Q: What does PBE give for a (1 1 0)-oriented surface of Pb-Bi compound PbBi (space group P4/mmm, No. 123) (7.3 Å film)?
A: The average DOS within approximately ±0.2 eV of the Fermi level is 0.571 states/eV per atom.

Task: estimate the PBE result for a (1 0 1)-oriented surface of ditantalum silicide (space group I4/mcm, No. 140) (7.8 Å film).
Answer: average DOS within approximately ±0.2 eV of the Fermi level 0.778 states/eV per atom

Q: What does PBEsol+SOC give for tungsten molybdenum nitride (WMoN) (space group I4<sub>1</sub>md, No. 109)?
A: The average DOS within approximately ±0.2 eV of the Fermi level is 0.630 states/eV per atom.

Task: estimate the PW91 result for a (1 1 0)-oriented surface of body-centered cubic strontium (13.2 Å film) (remark: doubtful).
Answer: average DOS within approximately ±0.2 eV of the Fermi level 1.143 states/eV per atom

Task: estimate the LDA result for a (1 0 1)-oriented surface of nickel thallium sulfide (Ni<sub>2</sub>TlS<sub>2</sub>) (space group I4/mmm, No. 139) (10.7 Å film).
Answer: average DOS within approximately ±0.2 eV of the Fermi level 0.972 states/eV per atom

Q: What does PBE give for the (010) surface of CoFe (space group Cmme) (4.0 Å film)?
A: The average DOS within approximately ±0.2 eV of the Fermi level is 0.940 states/eV per atom, the spin polarization around the Fermi energy is -60.08 % and the maximum local spin moment is 2.627 μB.

Q: What does PW91 give for niobium tungsten sulfide (NbWS<sub>4</sub>) (space group Pm, No. 6)?
A: The average DOS within approximately ±0.2 eV of the Fermi level is 0.443 states/eV per atom.

Q: What does PBEsol give for a slab model of the (110) surface of elemental tin (about 10 Å thick)?
A: The average DOS within approximately ±0.2 eV of the Fermi level is 0.557 states/eV per atom.

Q: What does LDA give for a (1 0 1)-oriented surface of ThCr2Si2-type As<sub>2</sub>BaRh<sub>2</sub> (11.5 Å film)?
A: The average DOS within approximately ±0.2 eV of the Fermi level is 0.515 states/eV per atom.

Q: What does optB88-vdW give for a (1 1 0)-oriented surface of bcc gold (11.5 Å film)?
A: The average DOS within approximately ±0.2 eV of the Fermi level is 0.304 states/eV per atom.

Q: What does PBEsol give for a (0 1 0)-oriented surface of CGeSi (space group C2/m, No. 12) (6.9 Å film)?
A: The average DOS within approximately ±0.2 eV of the Fermi level is 0.261 states/eV per atom.

Task: estimate the WC result for a (1 1 0)-oriented surface of tungsten monophosphide (space group I4<sub>1</sub>md, No. 109) (6.8 Å film).
Answer: average DOS within approximately ±0.2 eV of the Fermi level 0.740 states/eV per atom

Task: estimate the PBEsol result for a (1 1 0)-oriented surface of CsCl-type AlIr (12.7 Å film).
Answer: average DOS within approximately ±0.2 eV of the Fermi level 0.281 states/eV per atom

Task: estimate the r2SCAN result for the (010) surface of WP2 (space group Cmc21) (5.6 Å film).
Answer: average DOS within approximately ±0.2 eV of the Fermi level 0.667 states/eV per atom

Task: estimate the PBE+D3(BJ) result for VSe2 (space group P-3m1).
Answer: average DOS within approximately ±0.2 eV of the Fermi level 0.649 states/eV per atom, mean Fermi speed 3.304 10⁵ m/s, spin polarization around the Fermi energy -0.90 % and maximum local spin moment 0.476 μB

Q: What does PBE+D3(BJ) give for a sheet of NbSe2 (space group P63/mmc) (2 layers)?
A: The average DOS within approximately ±0.2 eV of the Fermi level is 0.888 states/eV per atom.